First-principles data

Calculations on the Langmuir–Hinshelwood step between Rh(hfac)* and O* forming Rh* and CF3C(O)2CHC(CF3)O* on Rh(100) (hfac: hexafluoroacetylacetonate) with RPBE//rev-vdW-DF2 (remark: a bond is so stretched that an adsorbate may be little more than its pieces; the saddle is only one stage's, and another may be higher; the barrier may be too low, as DFT didn't follow the whole path; the barrier may be far too high, as the path may not begin at the reactant's lowest pose; DFT didn't follow the whole path) yield an E_a relative to separately adsorbed reactants of 1.30 eV.